We ran r²SCAN+rVV10 with HSE06 band edges on Ag on As's site in K2AgAs3Se6 [P21/c] (site 4e at 0.28 0.09 0.66) and found that its transition level above valence band (+1/0) is 0.11 eV, its transition level below conduction band (+1/0) is 2.03 eV, its transition level above valence band (0/-1) is 0.82 eV, its transition level below conduction band (0/-1) is 1.32 eV, its transition level above valence band (-1/-2) is 1.08 eV and its transition level below conduction band (-1/-2) is 1.06 eV.
We ran HSE06 on a substitutional tin impurity at the bismuth site (SnBi) in BiScS3 [P2_1/m] (remark: further charges may be stable) and found that its transition level above valence band (+1/-1) is 0.88 eV and its transition level below conduction band (+1/-1) is 0.94 eV.
We ran DD-RSH-CAM on O vacancy in AlVO4 [C2/m] (site 4i at 0.14 0 0.01) (remark: further charges may be stable) and found that its transition level above valence band (+2/+1) is 2.17 eV and its transition level below conduction band (+2/+1) is 2.90 eV.
When C on O's site next to a vacancy of O in monoclinic HfO2 [P21/c] is calculated with r²SCAN (remark: C_O–v_O(+8) may not be converged; C_O–v_O(+6) may not be converged), the transition level above valence band (+8/+6) is 0.41 eV.
When a niobium monovacancy (VNb) in monoclinic wolframite ScNbO4 is calculated with r²SCAN with HSE06 band edges (remark: further charges may be stable), the transition level above valence band (0/-1) is 2.17 eV, the transition level below conduction band (0/-1) is 2.96 eV, the transition level above valence band (-1/-5) is 2.40 eV and the transition level below conduction band (-1/-5) is 2.73 eV.
When a fluorine monovacancy (VF) in α-GaF3 is calculated with HSE06, the transition level above valence band (+1/-1) is 6.17 eV and the transition level below conduction band (+1/-1) is 1.58 eV.
When a magnesium interstitial (Mg(i)) in Mg6SnO8 [Fm-3m] is calculated with r²SCAN with HSE06 band edges (remark: further charges may be stable; The perfect crystal gains by a distortion that a defect or a carrier set off in another calculation, so it is probably unstable at 0 K, and these numbers are for the undistorted form), the transition level above valence band (+2/+1) is 5.45 eV and the transition level below conduction band (+2/+1) is 0.12 eV.
We ran HSE06 on a substitutional antimony impurity at the germanium site (SbGe) in SrGa2Ge2O8 [P2_1/c] (4e site (0.44, 0.7, 0.06)) and found that its transition level above valence band (+1/0) is 3.70 eV, its transition level below conduction band (+1/0) is 1.45 eV, its transition level above valence band (0/-1) is 4.01 eV and its transition level below conduction band (0/-1) is 1.14 eV.